DFT results

compound & symmetry & case & functional & remark & result \\
\hline
tetragonal AgPd3Ti2 & #99 & - & rev-vdW-DF2 & doubtful: it includes the strain energy of another functional's geometry & formation energy -0.5 eV atom⁻¹ \\
cubic BiIrSe & #198 & - & vdW-DF3-opt1 & - & formation energy -0.2 eV atom⁻¹ \\
trigonal Mg3CdSeTe3 & #156 & - & DSH & - & calculated band gap 2.8 eV \\
tetragonal HfSr2Se4 & #139 & lattice fixed to that of Ba2HfSe4 & MACE-MPA-0 (machine-learned potential) & without LO-TO splitting & highest optical phonon frequency at Γ 221 cm^-1 \\
hexagonal GaZrHf & #194 & - & HSE & - & atomic volume 20 A^3/atom \\
Al3BiSb2O6 & C2/m & - & GGA-PBEsol & - & ρ_calc 6.660 g cm⁻³; ⟨dNN⟩ 2.067 angstrom; lattice parameter a 5.254 angstrom; cell parameter along the b axis 9.099 angstrom; c lattice constant 6.794 angstrom; β angle of the conventional unit cell 104.9 degrees \\
rhombohedral Ca2BaSeO6 & #148 & - & r²SCAN & - & conduction-band effective mass 0.67 m₀ \\
trigonal In2Pb2STe4 & #164 & - & LDA (VWN) & - & calculated band gap 0.0 eV \\
monoclinic SnGe2SSeTe & #8 & - & MACE-MPA-0 (machine-learned potential) & - & Voigt–Reuss–Hill shear modulus 11.68 GPa; VRH-averaged elastic modulus E 29.25 GPa; maximum zone-centre phonon frequency ω_max of the modelled cell 245.0 cm^-1; Ge3SSeTe–Sn3SSeTe mixing energy (Cm endmembers as reference) -0.302 meV/atom; Poisson's ratio from the Hill-averaged bulk and shear moduli 0.252; longitudinal sound velocity vl (polycrystalline) 2.599 km/s \\
TaNi5 & F-43m & - & DFT-LDA & - & D(E) averaged from about 0.2 eV below to about 0.2 eV above EF 0.712 states/eV per atom \\
half-Heusler PdZrGe & - & - & PBE0 & - & calculated band gap 1.5 eV \\
tetragonal NbHf2Si & #123 & lattice fixed to that of Hf2NbGa & HISS & - & calculated band gap 0.0 eV \\